DFT results

Formula & Symmetry & Case & Functional & DOS near E$_F$ (about ±0.4 eV) [states/eV per atom] \\
\hline
orthorhombic ordered Ta$_{0.5}$Nb$_{0.5}$Pt$_3$ & Pmm2 & - & r2SCAN+D3(BJ) & 0.527 \\
cubic Ti$_3$Zn$_2$N & P4$_1$32 & - & DFT (LDA) & 0.910 \\
TaPtCuZn & F-43m & - & hybrid DFT (HSE06) & 0.263 \\
tetragonal Au$_5$SiSb & P4/mmm & neutral Si self-interstitial ($\mathrm{Si_{i}}$), simulation box of 28 atoms & DFT (r2SCAN) & 0.280 \\
hexagonal Hf$_3$Zr$_2$Ge$_3$ & P6$_3$/mcm & - & hybrid DFT (HSE06) & 0.375 \\
monoclinic Pt$_{11}$Al$_5$ & P2/m & - & r2SCAN+SOC & 0.333 \\
monoclinic BaPtIn$_2$ & P2$_1$/m & - & DFT-PBEsol & 0.459 \\
orthorhombic PdAu$_2$Ag$_5$ & Pbam & Ni dopant on an Ag site ($\mathrm{Ni_{Ag}}$) (site 1 of 3), doped with 10% nickel & DFT (r2SCAN) & 0.418 \\